bare Si(100) slab with p(2×2) dimer buckling, surface Si atom (bonded to 2 Si, and to Cl and Nb of the adsorbate; 0.2 Å above the adsorbate-free surface's top heavy atom) beside reacted NbCl5 (split into Cl2Nb (on Si) and 3 × Cl (on Si)), coverage 0.85 per nm² by r2SCAN+rVV10 (remark: other products may be lower) → shortest bond length Si-Si 2.39 Å, longest bond length Si-Si 2.43 Å, bond length Si-Cl (to the adsorbate) 2.13 Å, bond length Si-Nb (to the adsorbate) 2.54 Å